- CoSc2SiN4 (P-6m2): DFT (PBE) largest spin moment on one atom 1.248 μB